Simulation summary

- Ag2CdSe3SiTe [No. 8], +3% biaxial strain in the (100) plane: PET-OMAD-S (machine-learned potential) V/N 27 Å³ per atom
- GaAl2PSb2 [P3m1]: MS2 (remark: doubtful: it includes the strain energy of another functional's geometry) formation energy per atom -0.2 eV atom⁻¹
- half-Heusler RhSbZr, +0.5% biaxial strain in the (110) plane: DFT-r2SCAN calculated VBM–CBM gap 1.3 eV
- Mg6SSe2Te3 [Pm]: r²SCAN-L average electron effective mass 0.25 m0
- Ba2PbSSrTe3 [No. 6]: DFT-PBEsol Voigt–Reuss–Hill shear modulus 18.64 GPa, Hill Young's modulus EH 47.27 GPa, ω_max(Γ) of the simulation cell 166.5 cm-1, Ba2SrPbTe4–Ba2SrPbS4 mixing energy (P2/m endmembers as reference) 22.76 meV per atom, ν_VRH 0.268, polycrystalline longitudinal elastic wave velocity vl 3.223 km s⁻¹
- Ta2W4Ti [R-3m]: DFT-PBEsol softest optical mode frequency at q = 0 (negative if unstable) 122.6 cm-1, ab-plane electron-phonon resistivity at room temperature 12.91 μΩ cm, phonon resistivity ρph parallel to c at room temperature 13.12 μΩ cm, total EPC strength λ 0.505, 300 K electron mean free path 5.942 nm
- CuAu-ordered GaAs0.5P0.5, 1 + 1 superlattice: MS2 V/N 22 Å³ per atom
- CsFRb2Te [No. 123]: DFT-PBEsol incompressibility 20 GPa
- AlGaS3 [No. 9]: DFT-r2SCAN average electron effective mass 0.38 m0
- ordered Sn0.125Si0.875 [No. 8], -0.8% biaxial strain in the (001) plane: DFT-PBEsol (remark: doubtful: the gap is so narrow that the bands may be crossed or inverted) calculated VBM–CBM gap 0.1 eV
- AlFeMnMo [No. 99], +2.4% biaxial strain in the (100) plane: LAK V/N 13 Å³ per atom
- HfTi2CN [Imm2]: DFT-HSE06 V/N 13 Å³ per atom
- HfO6Pb2Sn [No. 146]: MACE-MPA-0 (machine-learned potential) (remark: doubtful: it relaxed to a cell whose proportions differ from the given one's by over 8%) incompressibility 32 GPa
- β-cristobalite silicon(IV) oxide [No. 122], +1.2% shear strain between [110] and [001]: DFT-PBEsol softest optical mode frequency at q = 0 (negative if unstable) 128.8 cm-1, lattice thermal conductivity (κxx + κyy + κzz)/3 at room temperature 8.466 W m⁻¹ K⁻¹, lattice contribution to the thermal conductivity normal to the c axis at room temperature 8.637 W m⁻¹ K⁻¹, c-axis κ_lat at room temperature 8.124 W m⁻¹ K⁻¹, isotropic average of the lattice thermal conductivity tensor at room temperature in the absence of isotopic disorder 8.479 W m⁻¹ K⁻¹; vs lab value: unstrained SiO2 (amorphous, vitreous silica): thermal conductivity 1.4 W/(m K) (298 K); unstrained SiO2 (quartz, P3121): thermal conductivity 6.7 W/(m K) (single crystal, in the basal plane, 298 K), thermal conductivity 0.104 W/(cm K) (single crystal, along c, 300 K, recommended values, high purity)
- RuCuAl6 [Fm-3m]: DFT (LDA) V/N 14 Å³ per atom
- Al4As4GaInP2 [No. 8], +2% biaxial strain in the (100) plane: LC-ωPBE calculated minimum vertical band gap 6.718 eV